DFT results

crystal  space group  theory  colour CIELAB (L*)  colour CIELAB (a*)  colour CIELAB (b*)  colour CIELAB (C*)
B3 Ir1 U1  P63/mmc, hexagonal  DFT (r2SCAN)  77  0.00  1  1
B2 C2 Tm1  P4/mbm, tetragonal  DFT (r2SCAN)  63  16  15  22
MgGe2  R-3m  DFT (r2SCAN)  74  -2  -5  5
Al2 Y1 Zr1  Pmmm, orthorhombic  DFT (r2SCAN)  77  1  1  2
Pt3 Sn1 Sr2  R-3m, rhombohedral  DFT (r2SCAN)  83  0.00  7  7
As4 Hf1 Sr2 Zr1  P2/m, monoclinic  DFT (r2SCAN)  70  1  18  18
Y6Bi3SbSe2  C2/m  r²SCAN+rVV10  66  2  -4  4
Al9 Ca1 Rh2  I41/amd, tetragonal  DFT (r2SCAN)  82  0.00  0.00  0.00